formula, symmetry, theory, hole density of states mass [m_e], effective density of valence states at 300 K [per cm³], distance to the next valence band [eV]
AgC₅O₃NH₄S, #5, r²SCAN+rVV10, 7.8, 5.5e+20, 0.03
P1 S1 Sc1 Se3, #2, r²SCAN+rVV10, 2.0, 7e+19, 0.32